DFT results

At the ωB97X-D3(BJ) level, gaseous InMe(PH3) (name: methyl(phosphine)indium) shows a zero point energy (ZPE) of 1.629 eV. According to r²SCAN+rVV10, a slab model of the monoclinic HfO2 (-111) surface (P21/c, free-standing, 5 cation layers) (HF coverage of 1 per 44 Å² on each side) (remark: not checked against measurements; sensitive to the arrangement of H) has a ⟨q_Bader⟩ of cations in cation layer 1 (numbered from the higher-E_vac side) of 2.66 e, a ⟨q_Bader⟩ of cations in cation layer 2 (numbered from the higher-E_vac side) of 2.66 e, a ⟨q_Bader⟩ of cations in cation layer 3 (numbered from the higher-E_vac side) of 2.65 e, a ⟨q_Bader⟩ of cations in cation layer 4 (numbered from the higher-E_vac side) of 2.66 e and a ⟨q_Bader⟩ of cations in cation layer 5 (numbered from the higher-E_vac side) of 2.66 e. At the LAK + Boltzmann transport with a constant relaxation time level, SrNi2Al9 (space group P6/mmm) (r2SCAN structure) (remark: the same calculation in r2SCAN missed its lab check on Hall coefficients for a constant mean free path; the mean Hall coefficient's sign depends on the scattering that is assumed) shows an ordinary Hall effect (OHE) coefficient in a weak a-axis magnetic field at 295 K (negative for electrons) of 5.34 ×10⁻¹⁰ m³/C, a low-field ordinary R_H (295 K, H ∥ c) of 0.836 ×10⁻¹⁰ m³/C and a directionally averaged low-field Hall coefficient R_0 at T = 295 K of 3.84 ×10⁻¹⁰ m³/C. According to ωB97M(2)//PBE0-D3(BJ), the gas-phase reaction MoCp2H2 + H2 → MoCpH3 + CpH (remark: not checked against measurements; the saddle lies below the separated products; the products need a change of spin; oxidative addition wasn't searched) has a one-step barrier height in enthalpy at 298 K with respect to the free reactants of 227.8 kJ mol⁻¹. At the scalar-relativistic CCSD(T) level, an isolated pair of neutral Ge and Pb atoms (lowest electronic state found, relative to the separate atoms) (remark: not checked against measurements; lacks spin-orbit coupling, which matters here) shows an interaction potential at an internuclear distance of 1.8 Å of 4.260 eV, an interaction potential at an internuclear distance of 2 Å of 0.397 eV, an interaction potential at an internuclear distance of 2.2 Å of -1.425 eV and an interaction potential at an internuclear distance of 2.4 Å of -2.104 eV. According to optB88-vdW//rev-vdW-DF2, splitting of chemisorbed SiH2Br into adsorbed SiH2 and a bromine adatom on Si-terminated WSi2(112) with the tetragonal structure (remark: the same calculation in rev-vdW-DF2 missed its lab check) has a barrier height from the adsorbed reactant to the transition state of 0.46 eV. At the PBE0-D3(BJ)//ωB97X-D3(BJ) level, the gas-phase EI fragmentation CH3I + e⁻ → [CH2I]⁺ + H + 2e⁻ shows a 0 K thermochemical threshold energy of 12.61 eV. According to rev-vdW-DF2, cyclo[CH2CH2CHCHCH] adsorbed on Si-terminated NiSi2(111) (remark: this method missed its lab check) has a ΔE_form (ref. CH4(g) and H2(g)) of 4.08 eV. At the dielectric-dependent range-separated hybrid r²SCAN level, Cl on S's site beside Cl on S's site in the same plane in free-standing monolayer 2H-WS2 (remark: such values missed their lab check) shows a (+2/+1) CTL above the VBM of 0.67 eV, a (+2/+1) CTL below the CBM of 2.26 eV, a (+2/+1) transition level referenced to vacuum of -5.76 eV, a (+1/0) CTL above the VBM of 1.66 eV, a donor ionization energy (+1/0) of 1.27 eV and a (+1/0) transition level referenced to vacuum of -4.77 eV. According to scalar-relativistic r²SCAN, the V–Y pair (neutral atoms, isolated) (lowest-energy electronic solution found) has an energy of the HOMO with the atoms 2 Å apart of -3.43 eV and an energy of the HOMO with the atoms 2.2 Å apart of -2.89 eV. At the PBE0-D3(BJ) level, the gas-phase reaction Si5H12 + NH3 → Si(SiH3)3(NH2) + SiH4 (remark: not checked against measurements; the barrier from the reactants' complex may be much higher) shows a one-step barrier height in enthalpy at 298 K with respect to the free reactants of 151.5 kJ mol⁻¹ and an activation entropy at 298 K and 1 bar for a single step, relative to separated reactants of -133 J/(mol K). At the RPBE on rescaled r²SCAN geometries level, a free-standing [2-1-10] nanowire (d = 1.21 nm) of CW (space group P-6m2, No. 187) (wire stoichiometry W16C16, 32 atoms in the 1D unit cell, temperature 300 K, axial current flow) (remark: not checked against measurements; functionals differ widely on its moments; its moments gain little, and may vanish with more k-points) shows a ballistic conductance G_b of 7.45 G₀, a Sharvin conductance per unit area of 0.497 ×10¹⁵ S/m², a conductance per unit cross section relative to bulk in the ballistic limit of 1.81, a conductivity ratio σ/σ_bulk assuming equal, constant relaxation times of 1.18 and a relative contribution of the majority spin channel to the total ballistic conductance of 48 %. At the LAK on r²SCAN geometries level, an O atom (bonded to 1 In, 1 Ga and 1 Zn; 3.15 Å from the defect) at an O vacancy (charge 0; the missing O was bonded to 2 Ga and 1 Zn; nearest metals Ga at 1.5 Å, Ga at 1.8 Å, Zn at 2.7 Å, Ga at 3.4 Å and Zn at 3.5 Å) in amorphous InGaZnO_x (In/Ga/Zn molar ratio 1/3/2) (remark: such values missed their lab check; a learned potential made the glass) shows a ¹⁷O quadrupole coupling C_Q (eQV_zz/h) of 3.99 MHz. According to ωB97X-D3(BJ), the abstraction reaction YCl3 + SiH3 → YCl2 + SiH3Cl in the gas phase has a charge on Y in the first product from Hirshfeld population analysis of 0.60 e, a Si-Cl distance (new bond, second product) of 2.05 Å, a Mayer's bond order for the new silicon-chlorine bond in the second-listed product of 1.13 and a q(Si) (Hirshfeld, second product) of 0.34 e. At the DFT-PBEsol level, Ag2Lu (space group I4/mmm, No. 139) (r2SCAN-relaxed structure) shows an average Fermi velocity of 7.92 ×10⁵ m/s. According to LAK on r²SCAN geometries, an O atom (bonded to 1 In, 1 Ga and 2 Zn; 2.68 Å from the defect) at interstitial H (charge -1; as H on metal; nearest metals Zn at 1.7 Å, In at 1.8 Å, Ga at 2.9 Å, Zn at 3.0 Å and In at 3.2 Å) in amorphous InGaZnO4 (remark: such values missed their lab check; a learned potential made the glass; usually not the lowest form at this charge; includes a lasting rearrangement of the glass) has a ¹⁷O quadrupole coupling C_Q (eQV_zz/h) of 1.52 MHz. According to r²SCAN + T-matrix and Boltzmann transport, P on Al's site in zinc-blende AlAs (space group F-43m) (neutral, 1e20 defects/cm³) (remark: this method missed its lab check) has an average inverse relaxation time for phonon-defect scattering at 0.5 THz of 0.24 ns⁻¹, an average inverse relaxation time for phonon-defect scattering at 1 THz of 5.4 ns⁻¹, an average inverse relaxation time for phonon-defect scattering at 1.5 THz of 66 ns⁻¹, an average inverse relaxation time for phonon-defect scattering at 2 THz of 240 ns⁻¹, an average inverse relaxation time for phonon-defect scattering at 3 THz of 70 ns⁻¹ and an average inverse relaxation time for phonon-defect scattering at 4 THz of 53 ns⁻¹. At the r²SCAN+rVV10 level, the (111) surface of cubic bixbyite Y2O3, initially clean, after substitution of 2 Cl for each of 6.2 O atoms per nm² (A = 1.94 nm² per surface cell) (remark: a rebuilt layer, which a real surface needn't reach; from a provisional projection) shows a back-bond strength as mean ICOHP before modification, Y–O bonds that stay intact at surface Y bonding to 3 added Cl of -3.85 eV and an avg. ICOHP (Y–O back bonds, intact), after modification, surface Y bound to 3 added Cl of -3.68 eV. According to harmonic transition-state theory on RPBE//rev-vdW-DF2, adsorbed MoOCl4 + adsorbed H → adsorbed MoOCl3 + adsorbed HCl on Si-terminated Mo5Si3(110) (remark: a bond is so stretched that an adsorbate may be little more than its pieces) has a log10 of the reverse rate constant in s⁻¹ at 300 °C, per site at unit coverages of -2.0. At the ωB97M-V/SMD//B3LYP-D4 level, the second transition state in the aqueous cleavage of the Si-O bond of Si((CH2)3NH2)(OH)2-OSiH3 (a cluster model of a low-k film or a silane's monolayer) by HF with H3O⁺ (3 further explicit waters, etchant at 1 mol/L, its parts already together, associative path; at this point: H transfer) shows a Si(central)–O(leaving) Wiberg index of 0.41, a q_IAO(central Si) of 1.82 e and an IAO charge on the leaving O of -0.93 e. According to r²SCAN+rVV10//rev-vdW-DF2, the reaction SiHF2* → SiF2* + H* on Si-terminated C49-TiSi2(021) (axes a < c < b) (remark: not checked against measurements) has a reaction energy with each species adsorbed separately of -0.36 eV. At the PBE0-D3(BJ) on r²SCAN+rVV10 geometries level, the reaction B-O + NH3 → B-NH2 + H-O of one molecule with one B-O bond in borosilicate glass (Si30B8O72 model, Si:B = 15:4) (site selected for a low-lying product state, B–O distance 1.37 Å, first shell of 3 O for the attacked B and 2 B for the leaving O, B–O–B = 130°) (remark: the same calculation in r2SCAN+rVV10 missed its lab check on reaction energies; the glass is a bond-switching model) shows an overall reaction energy from the free gas molecule and guest-free glass to the product (negative if downhill) of -0.66 eV. At the HISS level, oxygen vacancy near the a-Al2O3/a-InGaZn4O7 interface (a-Al2O3 side, 1.9 Å from interface 1, site with 4 Al nearest neighbors, Fermi level at the valence band maximum of a-InGaZn4O7, O2 molecule reference) (remark: one site in one model; not checked against measurements) shows a defect formation energy in charge state 0 of 6.60 eV. According to DFT-PBEsol, polar Pca2₁ HfO2 containing Sr on 3.12% of cation sites together with compensating O-site vacancies on 1.56% of O sites (epitaxial constraint: polar phase (001), biaxial strain 0%, orientation of lowest energy for this phase, 1 SQS, Hf31SrO63) (remark: not checked against measurements) has a shortest edge length of the pseudo-cubic unit cell of 5.023 Å, a length of the middle pseudocubic axis of 5.065 Å and a longest pseudocubic lattice constant of 5.240 Å. At the ωB97X-D3(BJ) level, gaseous BMe2(NH3)⁺ (singlet, cation of: amminedimethylboron) shows a central atom–ligand distance d(B–C) of 1.542 Å, a B–N distance of 1.590 Å, a θ_C-B-C of 130 deg and an angle C-B-N of 115 deg. According to G0W0 from r²SCAN + r²SCAN relaxation energies, an Er substitutional on C in 4H-carborundum (substitutional site 2a, coordination number 4 with Si ligands, mean bond length at the site 1.89 Å) (remark: a charge may not be stable; an unsure finite-size correction; the host's gap may be too narrow; not converged with the cell's size; not checked against measurements; 4f levels left out) has a (+5/+4) CTL above the VBM of -0.04 eV. At the ωB97M-V//ωB97X-D3(BJ) level, the gas-phase dissociation SnHI3⁺ → SnI3⁺ + H (remark: not checked against measurements) shows a 0 K dissociation energy of 1.26 eV. According to LAK on r²SCAN geometries, an O atom (bonded to 2 In, 1 Ga and 1 Zn; 3.82 Å from the defect) at interstitial H (charge -1; as a hydroxyl; nearest metals In at 2.5 Å, In at 2.7 Å, Ga at 2.8 Å, In at 2.8 Å and In at 2.9 Å) in amorphous InGaZnO_x (In/Ga/Zn molar ratio 2/2/1) (remark: such values missed their lab check; a learned potential made the glass; metals trap two of the electrons, and in HSE06 such forms are almost never as stable as charge +1) has a ¹⁷O quadrupole coupling C_Q (eQV_zz/h) of -3.14 MHz. At the DFT-PBEsol level, diffusion of the Ru vacancy along the coincidence interface of RuAl(110) with Ti(0001) (matched at 10:18 surface cells, rotated by 5.3°, Ti strained by -2.2% and -4.2%) (remark: the same calculation in r2SCAN missed its lab check; an idealized interface) shows a ΔE_seg (reference: same defect in bulk RuAl, negative = segregation favored) of -0.18 eV. At the HSE06 on r²SCAN geometries level, an O atom (bonded to 1 In and 3 Zn at 1.96 to 2.16 Å) in amorphous InGaZnO_x (In/Ga/Zn molar ratio 1/1/4) (pristine structure from quench run 4) (remark: such values missed their lab check; a learned potential made the glass) shows a ¹⁷O quadrupole coupling C_Q (eQV_zz/h) of -2.37 MHz. At the optB86b-vdW on r²SCAN geometries level, manganese diffusing interstitially in CTa (space group Fm-3m, No. 225) shows a local magnetic moment on Mn in the most stable configuration of 0.68 μ_B. At the scalar-relativistic ωB97M-V level, the Ne–Xe pair (neutral atoms, isolated) (lowest-lying state found, central collision (b = 0), energy in the centre-of-mass frame) (remark: the same calculation in r2SCAN missed its lab check on noble gases' repulsion below 80 eV) shows an apsis of the collision at 1000 eV of 0.509 Å and an apsis of the collision at 3000 eV of 0.3377 Å.